Computed values

Ca4BiTe2Br (I4/mmm, tetragonal), pressurized to 1 GPa
functional: MACE-MPA-0 (machine-learned potential)
lowest zone-centre optic mode frequency (negative when imaginary): 54.45 cm-1

K2Te (Fm-3m), +3% uniaxial strain along [001]
functional: LDA
E_strained − E_unstrained: 1.926 meV/atom
axial stress under uniaxial loading (tensile positive): 0.609 GPa

TlMgBiBr6 (P312, trigonal)
functional: HSE
calculated bandgap energy: 3.9 eV

K2CsI2Br (Immm, orthorhombic)
functional: HSE
calculated minimum direct band gap: 4.796 eV

InGaSTe (P-3m1), -1.5% biaxial strain in the (0001) plane, other dimensions held
functional: rVV10
E_strained − E_unstrained: 3.415 meV/atom
⟨σ∥⟩ (tension positive): -1.283 GPa

Ca4TeSeF4 (Cmmm)
functional: PET-MAD-S 1.6+D3(BJ) (machine-learned potential)
aggregate shear-wave velocity VS: 2.944 km/s
Debye temperature (elastic): 369.4 K

BaSrCa2Li (P4/mmm)
functional: GGA-PBEsol
calculated bandgap energy: 0.0 eV

In8P7As (P3m1)
functional: HSE
calculated bandgap energy: 1.2 eV

ZnSc2O (R3m, rhombohedral)
functional: HSE
formation enthalpy: -1.5 eV/atom

NdInOSe2 (P4/nmm, tetragonal), pressurized to 3 GPa
functional: PBEsol+SOC
N(E) within ~0.2 eV of EF: 1.173 states/eV per atom
highest spin magnetic moment among all atomic sites: 2.726 μ_B
largest absolute orbital contribution to an atom's magnetic moment: 2.120 μ_B

ordered Hf0.5Zr0.5O2 (Pmn2_1, orthorhombic), uniaxial strain ∥ [100]: +1.5%
functional: OFR2
calculated minimum direct band gap: 3.373 eV

YBO3 (P2_1/m, monoclinic)
functional: r2SCANh
calculated bandgap energy: 5.9 eV

Zr2O (P-3m1)
functional: r²SCAN
formation enthalpy: -1.9 eV/atom

La3CaMg2 (P4/mmm, tetragonal)
functional: GGA-PBEsol
second-order elastic constant C33: 34.30 GPa
second-order elastic constant C44: 30.20 GPa
Drude plasma energy ħω_p averaged over directions: 2.341 eV
in-plane Drude plasma frequency: 2.741 eV
bulk resistivity × MFP, directional mean: 31.50 10⁻¹⁶ Ω m²
resistivity–mean free path product in the basal plane: 23.85 10⁻¹⁶ Ω m²

Pt4AlGa3Ge4 (P-43m), +2% uniaxial strain along [001]
functional: GGA-PBEsol
lowest zone-centre optic mode frequency (negative when imaginary): 80.36 cm-1

GaAl3N2Bi2 (Cmm2)
functional: HISS
remark: without LO-TO splitting
maximum zone-center phonon frequency (no LO-TO splitting): 775 cm-1

K4H2ClBr (P2/m), at 4 GPa
functional: LDA
mean atomic volume: 22 Å³/atom

CrMn2Ru (Fm-3m)
functional: r²SCAN
calculated bandgap energy: 0.0 eV

Hf5Ni3 (P4/mmm, tetragonal)
functional: HSE
lowest zone-centre optic mode frequency (negative when imaginary): 28.58 cm-1

Ca4O3F2 (C2/m, monoclinic)
functional: GGA-PBEsol
Voigt–Reuss–Hill shear modulus: 43.72 GPa
Young's modulus (Voigt–Reuss–Hill average): 111.5 GPa
Poisson's ratio (Hill): 0.275
longitudinal acoustic velocity (polycrystalline average): 6.825 km/s
aggregate shear-wave velocity VS: 3.804 km/s

ZrAuBr6 (P-1)
functional: r2SCAN+D3(BJ)
mass per unit volume: 5.386 g/cc
average nearest-neighbor distance ⟨dNN⟩: 2.570 Å
length of lattice vector a: 6.336 Å
length of lattice vector b: 6.815 Å
lattice parameter c: 6.978 Å
mean first-shell distance ⟨R⟩ for the Br site: 2.614 Å

CsInSe2 (I-4m2, tetragonal)
functional: SG4
mean atomic volume: 32 Å³/atom

ordered Ca0.5Ba0.5TiO3 (Amm2, orthorhombic)
functional: GGA-PBEsol
remark: doubtful: two programs disagree under PBEsol
bulk modulus K: 103 GPa

CaNbSbO6 (Cm, monoclinic)
functional: r2SCANh
calculated bandgap energy: 4.4 eV